Mo3VB4 in Pm, no. 6 / r2SCAN / density of states within about 0.4 eV of the Fermi level: 0.469 states/eV per atom
silicon monophosphide in R3m, no. 160, two-dimensional (2D) nanosheet, 2 ML / PBEsol+D3(BJ) (remark: doubtful) / electron effective mass: 0.24 m_e